compound  system  theory  remark  result
amorphous Al2O3 with 7.2 OH groups/nm²  surface O atom (bonded to 3 Al; accepting an H bond from O; 2.9 Å below the adsorbate-free surface's top heavy atom) beside intact adsorbed AlCl3, surface coverage 0.90 nm⁻²  r2SCAN ΔSCF on r2SCAN+rVV10 geometries  its lab check passed, but had no case like this; one small patch, and a learned potential made the glass; the surface is metastable, as it has a lower form; a bond of the surface opens  core-level O 1s binding energy (from the vacuum level of the adsorbate-free surface, calibrated to one measured line) 535.94 eV; core-level O 1s binding-energy shift (relative to the substrate's own line) -0.09 eV; initial-state part of the O 1s shift (relative to the substrate's own line) -0.17 eV; final-state (screening) part of the O 1s shift (relative to the substrate's own line) 0.08 eV
H-transfer step from adsorbed CH3NHCH to the Mo(110) surface, CH3NHCH* → CH3NHC* + H*  -  rev-vdW-DF2  not checked against measurements  reaction energy (each species adsorbed separately) -0.55 eV
Ti at the (11-22)[1-100] symmetric tilt grain boundary of hcp Ru  one solute per 0.95 nm² of boundary area  DFT (r2SCAN)  only its sign was checked against measurements; the host has moments that may be an artifact  Rice-Wang change in the work of separation per solute atom (negative if embrittling) (solute left where the cleavage finds it) -0.18 eV; change in the work of separation per area (solute left where the cleavage finds it) -0.03 J/m²
(111) facet of polar orthorhombic Hf0.5Zr0.5O2 (space group Pca21)  polar axis c, with water at a chemical potential of -1.5 eV from a free molecule's energy at 0 K, lowest termination found, mean of both sides, with OH⁻ added on the polarization's positive face and H⁺ added on its negative one  r2SCAN+rVV10  this method missed its lab check  surface energy 1.49 J/m²
CrB-type SrGe  geometry optimized at the r²SCAN level, axis convention c < a < b  HSE06 + Boltzmann transport with a constant mean free path  the same calculation in r2SCAN missed its lab check; so anisotropic that a polycrystal's value can lie far from the mean  apparent carrier density from the size of the mean Hall coefficient at 295 K 0.621 ×10²² cm⁻³; Hall mobility at 295 K per nm of mean free path 2.31 cm²/(V s)
single Cu adatom on a pseudomorphic Zn monolayer on Cu(111)  -  transition-state theory on RPBE with r2SCAN+rVV10's prefactor  not checked against measurements; the added element's arrangement is assumed; only a scale, as the barrier is under 3 kT  rate per path of hopping in the easiest direction (25 °C) 2.6e+11 s⁻¹; rate per path of hopping in the easiest direction (100 °C) 3.9e+11 s⁻¹; rate per path of hopping in the easiest direction (250 °C) 6.2e+11 s⁻¹; rate per path of hopping in the easiest direction (400 °C) 7.9e+11 s⁻¹
bare Ge(100), with buckled dimers (p(2×2))  surface Ge atom (bonded to 3 Ge, and to B of the adsorbate; 0.3 Å below the adsorbate-free surface's top heavy atom) beside reacted B2H6 (rearranged), coverage 0.78 per nm²  PBEsol ΔSCF on r2SCAN+rVV10 geometries  its lab check passed, but had no case like this; a 3p hole stands in for the 3d one; other products may be lower  core-level Ge 3d5/2 binding energy (from the vacuum level of the adsorbate-free surface, calibrated to one measured line) 33.63 eV; core-level Ge 3d5/2 binding-energy shift (relative to the substrate's own line) -0.19 eV
amorphous In-Ga-Zn oxide (In:Ga:Zn = 3:1:1)  In atom (bonded to 5 O at 1.99 to 2.51 Å), defect-free, quenched sample 3  DFT (r2SCAN)  such values missed their lab check, which had only other elements; a learned potential made the glass  quadrupole coupling C_Q of ¹¹⁵In -395 MHz; field-gradient asymmetry η 0.38
RhCl(CO)2 dissociation into RhCl(CO) and CO on the Si-terminated (011) surface of MnP-type RhSi (lattice axes b < a < c)  -  RPBE//rev-vdW-DF2  this method puts whole depositions too far uphill  reaction energy (each species adsorbed separately) 0.08 eV
third transition state in the aqueous cleavage of the Si-N bond of Si(NHSiH3)F2-NHSiH3 (a cluster model of silicon nitride) by acid hydrolysis with H3O⁺  3 further explicit waters, etchant at 1 mol/L, associative path; at this point: Si-N breaks  B3LYP-D4/C-PCM  -  Si-N distance (bond to the leaving group) 3.004 Å; magnitude of the imaginary frequency 55 cm-1
orthorhombic CuS  r²SCAN geometry, a < b < c setting  LAK  -  ballistic conductance per area (across the (001) plane) 0.143 ×10¹⁵ S/m²; ballistic conductance per area (across the (100) plane) 0.427 ×10¹⁵ S/m²; ballistic conductance per area (across the (010) plane) 0.419 ×10¹⁵ S/m²; ballistic conductance per area (across the (110) plane) 0.418 ×10¹⁵ S/m²; ballistic conductance per area (across the (101) plane) 0.417 ×10¹⁵ S/m²; ballistic conductance per area (across the (011) plane) 0.391 ×10¹⁵ S/m²
wurtzite Al0.75Sc0.25N with oxygen substituted on 12.5% of anion sites and a compensating cation-vacancy concentration of 4.17% of cation sites  no applied stress, one SQS realization with cell contents Al34Sc12N42O6  DFT (r2SCAN)  the same calculation in r2SCAN+rVV10 missed its lab check  electromechanical coupling kt² 13.2 %
amorphous In-Zn-O with In:Zn = 2:1  O atom (bonded to 3 In; 3.94 Å from the defect) at an O vacancy holding one H (charge -1; as H on metal; the missing O was bonded to 3 In; nearest metals In at 2.0 Å, In at 2.0 Å, In at 2.2 Å, In at 3.3 Å and In at 3.8 Å)  LAK on r2SCAN geometries  such values missed their lab check; a learned potential made the glass; the structure isn't a minimum in HSE06; it may ionize in a larger cell; metals trap two of the electrons, and in HSE06 such forms are almost never as stable as charge +1; includes a lasting rearrangement of the glass  quadrupole coupling C_Q of ¹⁷O 4.09 MHz
amorphous form of InGaZnO4  Ga atom (bonded to 4 O; 3.21 Å from the defect) at interstitial H (charge +1; as a hydroxyl; nearest metals Zn at 2.3 Å, Zn at 2.3 Å, Zn at 2.5 Å, In at 2.6 Å and Ga at 2.9 Å)  DFT (r2SCAN)  not checked against measurements; a learned potential made the glass; without the cell's charged background, about 0.2 eV higher per unit of positive charge; with the core hole its sign may differ  initial-state Ga 1s binding-energy shift (relative to its element's mean in the defect-free film) 0.09 eV; initial-state Ga 1s binding-energy shift (relative to the same atom without the defect) 0.10 eV
TiO2 in the rutile structure  epitaxial (111) film retaining 50% of the pseudomorphic strain on RhO2, space group C2/m, indexed on the ideal rutile cell with a ≤ b, monodomain, fixed strain, T = 0 K  DFT (LDA)  the same calculation in r2SCAN+rVV10 missed its lab check; its symmetry isn't settled; undoped rutile TiO2 comes out much too soft  permittivity between fields of ±1 MV/cm (normal to the film) 244; polarization induced by 1 MV/cm (normal to the film) 21.49 μC/cm²; energy density stored at 1 MV/cm (normal to the film) 8.94 J/cm³
pristine Rh(111)  surface Rh atom (bonded to 9 Rh, and to Mo of the adsorbate; 0.1 Å above the adsorbate-free surface's top heavy atom) beside the adsorbed product of the step MoO2Cl2 → MoO2Cl* + Cl*, surface coverage 1.01 nm⁻²  r2SCAN+rVV10  the product may have lower forms  shortest bond length Rh-Rh 2.62 Å; longest bond length Rh-Rh 2.79 Å; bond length Rh-Mo (to the adsorbate) 2.43 Å
silicon dangling bond with two Si neighbors and one O neighbor, near the interface of a HfO2/SiO2 bilayer on Si(001)  0.6 Å into the Si from interface 1, the upper (001) face of Si against SiO2, total charge 0, reaction: Si• + H2S → Si-SH + H  HISS + transition-state theory with a kT/h prefactor  one path at one site in one model; the released atom ends up bonded, not free; more than one step, with one saddle converged; not checked against measurements  log10 of the zero-point-corrected forward rate per second (at 125 °C) 7.9; log10 of the zero-point-corrected forward rate per second (at 400 °C) 10.2; log10 of the zero-point-corrected reverse rate per second (at 125 °C) -5.1; log10 of the zero-point-corrected reverse rate per second (at 400 °C) 2.5
bare W(100) surface  one impact of a neutral 15 eV He atom, incident along the normal, on a line that passes 0.19 Å from W 1.5 Å below the top and 0.21 Å from W 4.7 Å below the top, slab at 0 K  r2SCAN molecular dynamics  not checked against measurements; one trajectory, not a mean  kinetic energy of the reflected He 13.89 eV; share of its energy that the reflected He keeps 92.6 %; exit angle of the reflected He (from the normal) 27 degrees; scattering angle of the reflected He (from its incident direction) 153 degrees
a-In–Ga–Zn–O with cation ratio In:Ga:Zn = 1:1:2  Zn atom (bonded to 5 O; 2.59 Å from the defect) at interstitial H (charge +1; as a hydroxyl; nearest metals Ga at 2.4 Å, Zn at 2.6 Å, Zn at 2.8 Å, Ga at 2.8 Å and In at 3.0 Å)  HSE06 on r2SCAN geometries  such values missed their lab check; a learned potential made the glass  quadrupole coupling C_Q of ⁶⁷Zn -20.9 MHz
a-In–Ga–Zn–O with cation ratio In:Ga:Zn = 3:1:2  In atom (neighbours O at 2.14, 2.15, 2.20, 2.25 and 2.26 Å; H at 1.78 Å; nearest metal Zn at 3.00 Å; 1.78 Å from the defect) at interstitial H (charge -1; as H on metal; nearest metals In at 1.8 Å, Ga at 2.2 Å, Zn at 2.3 Å, In at 3.1 Å and In at 3.3 Å)  DFT (r2SCAN)  such values missed their lab check, which had only other elements; a learned potential made the glass; usually not the lowest form at this charge  quadrupole coupling C_Q of ¹¹⁵In -234 MHz; field-gradient asymmetry η 0.63
the intermediate in the aqueous cleavage of the Si-Ge bond of SiH2(OH)-Ge(GeH3)3 (a cluster model of SiGe) by water  3 further explicit waters, in pure water, direct path with no adduct; at this point: with the bond broken and a new group on the center  B3LYP-D4/C-PCM  -  Si-Ge distance (bond to the leaving group) 4.744 Å
vacuum-separated ZrO2 (010) slab containing 6 cation planes and constructed from the non-centrosymmetric orthorhombic structure (space group Pca2_1)  polar axis along c, 2 O per surface replaced by 2 F each, per 27 Å² cell  r2SCAN+rVV10  not checked against measurements; it may have no barrier to the lower form; only metastable; the k-mesh can miss a band edge  ionisation energy (face with the higher vacuum level) 9.65 eV; ionisation energy (face with the lower vacuum level) 7.83 eV; electron affinity (face with the higher vacuum level) 5.35 eV; electron affinity (face with the lower vacuum level) 3.54 eV; calculated band gap (counting any surface states) 4.30 eV
a-In–Ga–Zn–O with cation ratio In:Ga:Zn = 2:2:1  O atom (bonded to 1 Ga and 2 Zn; 3.21 Å from the defect) at interstitial H (charge -1; as H on metal; nearest metals Zn at 1.8 Å, In at 1.8 Å, Ga at 2.5 Å, Ga at 3.1 Å and In at 3.2 Å)  DFT (r2SCAN)  such values missed their lab check; a learned potential made the glass; usually not the lowest form at this charge  quadrupole coupling C_Q of ¹⁷O 3.08 MHz; field-gradient asymmetry η 0.62
solid Ga(py)I3  molecular crystal, space group P-1, Z = 2 in the primitive cell  rev-vdW-DF2  this method missed its lab check on differences between like compounds  change in zero-point energy on sublimation -1.4 kJ/mol
the gas-phase dissociation ZrCl3(NEtMe) → ZrCl3 + NEtMe  -  PBE0-D3(BJ)//ωB97X-D3(BJ)  not checked against measurements  bond dissociation energy at 0 K 3.78 eV
antiparallel-stacked PtSe2 bilayer (interlayer sliding, AbC AcB → AbC BaC)  out-of-plane pressure of 4 GPa, stacking labeled bottom to top, anions in uppercase  rev-vdW-DF2  not checked against measurements; sensitive to the choice of valence shells  energy of a shear domain wall (Frenkel-Kontorova model) 1.356 eV/nm; energy of a tensile domain wall (Frenkel-Kontorova model) 2.257 eV/nm; width of a tensile domain wall (Frenkel-Kontorova model) 3.01 nm
gas-phase dissociation SiMe2(CF3)⁻ → SiMe2⁻ + CF3  -  ωB97M-V//ωB97X-D3(BJ)  not checked against measurements  dissociation energy at 0 K 4.13 eV
Si  substitutional Sb next to substitutional Au, net spin moment: 1 μB for charge +1, 2 μB for charge 0  DD-r2SCAN  the spin is unsure; such values missed their lab check  relaxation energy (charge +1, from the geometry of charge 0) 0.10 eV; Huang Rhys factor (charge +1, from the geometry of charge 0) 5.9; effective phonon energy (charge +1, along the +1/0 configuration coordinate) 17 meV; relaxation energy (charge 0, from the geometry of charge +1) 0.11 eV; Huang Rhys factor (charge 0, from the geometry of charge +1) 6.5; effective phonon energy (charge 0, along the +1/0 configuration coordinate) 17 meV
amorphous In-Ga-Zn oxide (In:Ga:Zn = 2:1:2)  O atom (bonded to 2 In and 1 Zn at 2.15 to 2.16 Å), defect-free, quenched sample 3  r2SCAN with semicore states  such values missed their lab check; a learned potential made the glass  quadrupole coupling C_Q of ¹⁷O 2.95 MHz
monoclinic (P21/c) ZrO2 with Al on 6.25% of the cation sites, Si on 3.12% of the cation sites and compensating vacancies on 1.56% of the O sites  stress-free, one quasi-random Zr29Al2SiO63 cell  r2SCAN+rVV10  the monoclinic phase is strongly distorted  effective coordination number of O 3.1; mean bond length of O 2.082 Å
bare Ni(111) following sulfur adsorption, 19.2 × 10¹⁴ cm⁻² S added  simulation cell with a 0.62 nm² cross-section parallel to the surface  r2SCAN+rVV10  a rebuilt layer, which a real surface needn't reach; its electronic state is in doubt  mean Bader charge before the modification (surface Ni bonded to 1 S of the added atoms) 0.05 e; mean Bader charge after the modification (surface Ni bonded to 1 S of the added atoms) 0.08 e; mean length of the intact back bonds to Ni before the modification (surface Ni bonded to 1 S of the added atoms) 2.451 Å; mean length of the intact back bonds to Ni after the modification (surface Ni bonded to 1 S of the added atoms) 2.453 Å
CH3CHCH2* → CH3CCH2* + H* on the Al-terminated θ-CuAl2(001) surface  -  optB88-vdW//rev-vdW-DF2  not checked against measurements  reaction energy (each species adsorbed separately) 0.08 eV